First-principles data

When Al3Te2 (R-3m, no. 166) is calculated with BEEF-vdW, the formation enthalpy is -0.02 eV/atom.